{"formula": "In-Ga-Zn oxide (amorphous, 4:2:3 metal atomic ratio)", "case": "In atom (bonded to 5 O; 2.83 Å from the defect) at interstitial H (charge -1; as a hydroxyl; nearest metals Zn at 2.4 Å, In at 2.7 Å, In at 2.8 Å, In at 2.8 Å and Ga at 3.4 Å)", "xc": "HSE06 on r²SCAN geometries", "remark": "such values missed their lab check, which had only other elements; a learned potential made the glass; it may ionize in a larger cell; metals trap two of the electrons, and in HSE06 such forms are almost never as stable as charge +1; includes a lasting rearrangement of the glass; the sign means little, as η is near 1", "C_Q(¹¹⁵In) [MHz]": 119}
{"formula": "amorphous InGaZnO4 of low density (5.53 g/cm³)", "case": "O atom (bonded to 1 In, 1 Ga and 1 Zn; 3.42 Å from the defect) at interstitial H (charge +1; as a hydroxyl; nearest metals Zn at 2.4 Å, Ga at 2.7 Å, Zn at 2.8 Å, Ga at 2.8 Å and Zn at 2.9 Å)", "xc": "LAK on r²SCAN geometries", "remark": "such values missed their lab check; a learned potential made the glass; the sign means little, as η is near 1", "oxygen-17 quadrupolar coupling C_Q [MHz]": 4.44}
{"formula": "gaseous MgCl(OH)", "case": "name: chloro(hydroxo)magnesium", "xc": "binary-encounter-Bethe (BEB) theory on G0W0 levels//ωB97X-D3(BJ)", "remark": "not checked against measurements", "total cross section for ionization by electron impact at 12 eV [Å²]": 0.169, "total cross section for ionization by electron impact at 15 eV [Å²]": 1.48, "total cross section for ionization by electron impact at 20 eV [Å²]": 3.47, "total cross section for ionization by electron impact at 30 eV [Å²]": 5.99, "total cross section for ionization by electron impact at 50 eV [Å²]": 7.90, "total cross section for ionization by electron impact at 70 eV [Å²]": 8.21}
{"formula": "shorted FeCAP made of (001)-oriented Pca21 ZrO2 and (111)-oriented, titanium-terminated TiN electrodes", "case": "8 cation planes thick, rock-salt TiN strained to fit the film, abrupt single-domain model, polarization counted from cubic fluorite, with 1/2 F added for each outermost cation at its top interface, polarized away from the top interface, at the interface that the polarization points toward", "xc": "r²SCAN+rVV10", "remark": "not checked against measurements; the film reconstructed here", "2D density of O(film)···Ti(electrode) close contacts [per nm²]": 22.5, "min. contact length (film O to electrode Ti) [Å]": 2.01, "average O(film)–Ti(electrode) bond length [Å]": 2.15, "2D density of Zr(film)···Ti(electrode) close contacts [per nm²]": 23.8, "min. contact length (film Zr to electrode Ti) [Å]": 2.74, "average Zr(film)–Ti(electrode) bond length [Å]": 3.24}
{"formula": "gold (111) surface, bare before adsorption, with 20.6 × 10¹⁴ Cl atoms/cm² adsorbed", "case": "0.87 nm² cell", "xc": "r²SCAN+rVV10", "remark": "a lower structure may exist; a rebuilt layer, which a real surface needn't reach; from a provisional projection", "average per-bond Cl–Au ICOHP of introduced chlorine (coordinated by 2 Au, at least one exceeding its height by more than 0.6 Å) [eV]": -1.84, "mean ICOBI bond order of Cl–Au bonds for an added Cl atom bound to 2 Au with at least one of them over 0.6 Å higher than itself": 0.29}
{"formula": "HCOOH* dissociation to HCOO* and H* on Ir(111) with 1.9 preadsorbed methylcyclopentadienyl groups per nm²", "case": "1.61 nm² cell", "xc": "optB88-vdW//rev-vdW-DF2", "remark": "not checked against measurements", "ΔE_rxn (species adsorbed separately) [eV]": -0.64}
{"formula": "3C-SiC", "sg": "F-43m", "case": "Zn on Si's site, 3C polytype, charge -1, spin 1/2, about C3v symmetry, nucleus: Si with 4 C at 1.88 to 1.89 Å, 3.43 Å from the atom with the most spin, mean of 3 alike", "xc": "PBEsol on HSE06 geometries", "remark": "the isotropic part lacks core polarization", "²⁹Si isotropic hyperfine coupling constant [MHz]": 3.14, "²⁹Si anisotropic hyperfine parameter b (with A∥ = a + 2b) [MHz]": -0.21}
{"formula": "amorphous indium-gallium oxide (1:2 In:Ga)", "case": "H atom (neighbours Ga at 1.55 Å (which has 3 O); nearest O at 2.43 and 2.52 Å) at an O vacancy holding one H (charge -1; as H on metal; the missing O was bonded to 2 In and 1 Ga; nearest metals In at 1.9 Å, In at 1.9 Å, Ga at 1.9 Å, In at 3.3 Å and Ga at 3.5 Å)", "xc": "DFT (r2SCAN)", "remark": "such values missed their lab check, which had only other elements; a learned potential made the glass; metals trap two of the electrons, and in HSE06 such forms are almost never as stable as charge +1", "²H C_Q [MHz]": 0.077, "EFG asymmetry parameter η": 0.04}